{"formula": "zinc-blende CdTe", "sg": "F-43m", "case": "(110) surface, 6.9 Å film", "xc": "GGA-PBEsol", "surface energy γ [J/m²]": 0.30}
{"formula": "orthorhombic CsBaI3", "sg": "Pnma", "case": "(001) facet, 10.1 Å film", "xc": "WC", "surface energy γ [J/m²]": 0.16}
{"formula": "orthorhombic SnGeN2", "sg": "Ima2", "case": "(010) facet, 11.5 Å film", "xc": "MACE-MPA-0 (machine-learned potential)", "surface energy γ [J/m²]": 0.72}
{"formula": "cubic Ta3Cu", "sg": "Pm-3m", "case": "(111) facet, 7.0 Å film", "xc": "PW91", "remark": "doubtful: it includes the strain energy of another functional's geometry", "surface energy γ [J/m²]": 2.41}
{"formula": "orthorhombic CrCTe", "sg": "Pmn2_1", "case": "(100) facet, 6.8 Å film", "xc": "GGA-PBE", "surface energy γ [J/m²]": 0.43}
{"formula": "InGaS3", "sg": "C2/m", "case": "(100) surface, 8.0 Å film", "xc": "PET-MAD-S 1.6 (machine-learned potential)", "surface energy γ [J/m²]": 0.31}
{"formula": "orthorhombic TiPdSi2", "sg": "Pmn2_1", "case": "(100) facet, 7.8 Å film", "xc": "WC", "remark": "doubtful: it includes the strain energy of another functional's geometry", "surface energy γ [J/m²]": 1.36}
{"formula": "monoclinic Mg4ZnO5", "sg": "C2/m", "case": "(110) facet, 11.3 Å film", "xc": "MACE-MPA-0 (machine-learned potential)", "surface energy γ [J/m²]": 2.07}
{"formula": "eta-AuSn4", "sg": "Ccce", "case": "(001) facet, 13.3 Å film", "xc": "GGA-PBE", "surface energy γ [J/m²]": 0.44}
{"formula": "tetragonal AuIn", "sg": "P4/mmm", "case": "(110) facet, 10.7 Å film", "xc": "r²SCAN", "remark": "doubtful: it includes the strain energy of another functional's geometry", "surface energy γ [J/m²]": 0.44}
{"formula": "cubic TaW", "sg": "Pm-3m", "case": "(110) facet, 6.9 Å film", "xc": "WC", "remark": "doubtful: it includes the strain energy of another functional's geometry", "surface energy γ [J/m²]": 3.22}
{"formula": "orthorhombic CrMn2Se3", "sg": "Immm", "case": "(100) facet, 5.6 Å film", "xc": "GGA-PBEsol", "surface energy γ [J/m²]": 0.86}